When Ge2COS (space group Cc) is calculated with DFT (PBE), the mean atomic volume is 18.3 Å^3/atom. We ran HSE06 hybrid DFT on ordered TiPtGe0.5Si0.5 (space group P-4m2) and found that its calculated largest eigenvalue gap in the neighborhood of the Fermi level is 1.638 eV and its calculated occupied-unoccupied gap is 1.638 eV.